Computed values

1. tetragonal Cs₂TaOI₅ (space group I4mm, no. 107): HSE06 calculated energy band gap 1.85 eV
2. monoclinic HgPtSe₂ (space group C2/m, no. 12): HSE06 calculated energy band gap 1.70 eV
3. cubic SrPd₃B (space group Pm-3m, no. 221), treated as non-magnetic: r2SCAN calculated energy band gap 0.00 eV
4. monoclinic CuZnBS₃ (space group Cc, no. 9): HSEsol calculated energy band gap 3.25 eV
5. tetragonal RbLa₂I₅ (space group I4/mcm, no. 140): HSE06+D3 calculated energy band gap 0.79 eV
6. monoclinic Mg₂(CN₂)Cl₂ (space group C2/m, no. 12), treated as non-magnetic: r2SCAN calculated energy band gap 5.19 eV
7. Na2PtPb4 (space group P4/mmm): r2SCAN calculated energy band gap 0.00 eV
8. Rb2NaP (space group P63/mmc): HSE06 calculated energy band gap 0.83 eV